First-principles data

According to MACE-MPA-0 (machine-learned potential), ordered Sr$_{0.5}$Ba$_{0.5}$Br (R-3m, no. 166) (remark: doubtful: it relaxed to a cell whose proportions differ from the given one's by over 8%) has an average volume per atom of 50.0 Å³ per atom.
According to DFT-HSE06, HfPd (P4/nmm) has a calculated energy gap of 0.00 eV.
At the PBEsol+DMFT level, ordered Co$_{2}$Ge$_{0.5}$Si$_{0.5}$ (P4/mmm, no. 123) (keeping the Pt$_{4}$GeSi lattice) shows a long-time d-shell moment in the paramagnet (maximum over sites) of 0.788 μB, an instantaneous d-shell moment (maximum over sites) of 1.592 μB and a quasiparticle mass renormalization of 2.593.
According to DFT-r2SCAN, ordered SrInP$_{0.5}$As$_{0.5}$ (P-6m2, no. 187) has a DOS within ~0.2 eV of E$_{F}$ of 0.579 states/eV per atom.
At the DFT-HSE06 level, Ru$_{2}$YSrSi$_{2}$ (P4mm, no. 99) (keeping the LaYRu$_{2}$Si$_{2}$ lattice) shows a calculated energy gap of 0.00 eV.
According to AM05, PbRhTiLi (F-43m, no. 216) (+1% [001] uniaxial strain) has an average volume per atom of 15.8 Å³ per atom.
According to DFT-r2SCAN, Zn$_{4}$Mg$_{2}$SSe$_{2}$Te$_{3}$ (Pm, no. 6) has a direction-averaged optical dielectric constant of 6.164 and a static refractive index n(0) averaged over directions of 2.483.
According to DFT (LDA), ordered IrGa$_{0.5}$Al$_{0.5}$ (P4/mmm, no. 123) (remark: without LO-TO splitting) has a maximum zone-center phonon frequency (no LO-TO splitting) of 378 1/cm.
According to DFT-PBEsol, Sn$_{2}$BaTe$_{3}$ (P-3m1, no. 164) has a calculated direct gap E$_{g}$,dir of 0.662 eV.
At the DFT-HSE06 level, CsRbK2I4 (P2/m) (remark: without LO-TO splitting) shows a maximum zone-center phonon frequency (no LO-TO splitting) of 106 1/cm.
At the PET-MAD-S 1.6 (machine-learned potential) level, ThCa$_{2}$S$_{4}$ (Cmmm, no. 65) (-3% [001] uniaxial strain) shows a ΔE vs. the undeformed cell of 8.168 meV/atom and a uniaxial stress (tension positive) of -3.242 GPa.
According to HISS, Ag$_{2}$BaSiSe$_{4}$ (I-42m, no. 121) (+1.5% biaxial strain parallel to (001), zero out-of-plane strain) has a lowest zone-center optical phonon frequency (negative if imaginary) of 22.18 1/cm.
According to DFT-PBEsol, CuScSTe (C2/m, no. 12) has an incompressibility of 57 GPa.
According to r²SCAN+SOC, ordered CuGaSe$_{0.5}$Te$_{1.5}$ (C2, no. 5) has a calculated energy gap of 0.51 eV.
At the DFT-PBEsol level, SrLi (P4/mmm) shows a S-wave velocity of the polycrystalline material of 1.883 km/s and an elastic Debye temperature θ$_{D}$ of 187.3 K.
At the r²SCAN+D4 level, ordered SrAl$_{1.5}$Ga$_{0.5}$S$_{2}$Se$_{2}$ (Pm, no. 6) shows a m$_{h}$* (harmonic average over directions) of 0.773 m_e and an E$_{mix}$ (ref. SrGa$_{2}$S$_{2}$Se$_{2}$ and SrAl$_{2}$S$_{2}$Se$_{2}$, both Cccm) of 0.789 meV/atom.